HSE06 hybrid DFT run on K2FeNpO6 [Fm-3m] finished: calculated energy band gap = 2.43 eV